Compound; Space group; Theory; Remark; Result
GeTe3; P4/mmm; LDA; doubtful: the k-mesh, or the interpolation on it, may be too coarse; "electronic density of states near the Fermi level (within about 0.2 eV) 0.378 states/eV per atom; ⟨vF⟩ 11.78 10⁵ m/s"
Ge6SiC; Pm; GFN1-xTB (tight binding); -; cell volume per atom 21.0 A^3/atom